WC gives Zr₂TaC₃ (P3̄m1) an electronic DOS in a window of about ±0.2 eV centered on the Fermi energy of 0.254 states/eV per atom.
WC gives ZrIr₂Zn (P4/mmm) an electronic DOS in a window of about ±0.2 eV centered on the Fermi energy of 0.226 states/eV per atom and a mean carrier speed at the Fermi energy of 5.677 10⁵ m/s.
HISS predicts that MgZr3N (Pmmm) (-2.4% biaxial strain in the (100) plane) has an electronic DOS in a window of about ±0.2 eV centered on the Fermi energy of 0.327 states/eV per atom, a ΔE vs. the undeformed cell of 18.90 meV/atom and a mean biaxial stress (tension positive) of -6.968 GPa.
r2SCAN+SOC gives MgNbPt2 (P4/mmm) an electronic DOS in a window of about ±0.2 eV centered on the Fermi energy of 0.379 states/eV per atom.
HSE06 hybrid DFT predicts that ordered Mg₀.₂₅Cd₀.₇₅ (Pm3̄m) (constrained to the MgIn₃ lattice) has an electronic DOS in a window of about ±0.2 eV centered on the Fermi energy of 0.370 states/eV per atom and a mean carrier speed at the Fermi energy of 14.12 10⁵ m/s.
HISS gives Hf₄AsSnN₂ (P6̄m2) (constrained to the Hf₄AuSnN₂ lattice) an electronic DOS in a window of about ±0.2 eV centered on the Fermi energy of 0.312 states/eV per atom.
WC gives Pd8TeS (P-4) an electronic DOS in a window of about ±0.2 eV centered on the Fermi energy of 0.486 states/eV per atom.
HSE06 hybrid DFT gives In3AlSb2As2 (R3m) an electronic DOS in a window of about ±0.2 eV centered on the Fermi energy of 0.023 states/eV per atom.
r2SCAN meta-GGA gives VTa2B2 (P4/mbm) an electronic DOS in a window of about ±0.2 eV centered on the Fermi energy of 0.297 states/eV per atom.
r2SCAN+D4 predicts that SrMgZn (P4/nmm) has an electronic DOS in a window of about ±0.2 eV centered on the Fermi energy of 0.647 states/eV per atom.
r2SCAN meta-GGA predicts that Sr₂FeAuP₂ (P6̄m2) (remark: not the ground state) has an electronic DOS in a window of about ±0.2 eV centered on the Fermi energy of 0.567 states/eV per atom, a spin polarization P close to the Fermi level of -62.24 % and a largest atomic spin magnetic moment of 2.961 μ_B.
HSE03 predicts that Ba₃PtAu₂As₃ (R32) has an electronic DOS in a window of about ±0.2 eV centered on the Fermi energy of 0.166 states/eV per atom.
r2SCAN meta-GGA predicts that face-centered cubic Au (biaxially strained by +3% in the (111) plane, cell otherwise fixed) has an electronic DOS in a window of about ±0.2 eV centered on the Fermi energy of 0.280 states/eV per atom, a mean carrier speed at the Fermi energy of 14.10 10⁵ m/s, a direction-averaged Drude plasma frequency of 8.905 eV, a basal-plane Drude plasma energy ħω_p of 8.877 eV, a c-axis Drude plasma frequency of 8.961 eV and a mean ρ0 × λ over crystal directions of 8.828 10⁻¹⁶ Ω m². When unstrained Au (Fm-3m) is measured, the plasma energy is 8.7 eV and the plasma energy is 9 eV (approximate, Drude plasma energy).
HSE06 hybrid DFT predicts that BaPt₂As (I4̄2d) (uniaxial [110] strain of -1%) (remark: doubtful) has an electronic DOS in a window of about ±0.2 eV centered on the Fermi energy of 0.210 states/eV per atom.
GGA-PBEsol gives hcp Zn (starting from hexagonal close packing) an electronic DOS in a window of about ±0.2 eV centered on the Fermi energy of 0.180 states/eV per atom, a mean carrier speed at the Fermi energy of 14.66 10⁵ m/s, a direction-averaged Drude plasma frequency of 9.225 eV, a basal-plane Drude plasma energy ħω_p of 8.535 eV, a c-axis Drude plasma frequency of 10.47 eV and a mean ρ0 × λ over crystal directions of 9.196 10⁻¹⁶ Ω m². Experimentally, Zn (P63/mmc) has a plasma energy of 10.01 eV and a plasma energy of 10 eV.
GGA-PBEsol predicts that LuAl2Si2 (P-3m1) (+1.6% biaxial strain in the (0001) plane) has an electronic DOS in a window of about ±0.2 eV centered on the Fermi energy of 0.275 states/eV per atom, a ΔE vs. the undeformed cell of 4.492 meV/atom and a mean biaxial stress (tension positive) of 2.334 GPa.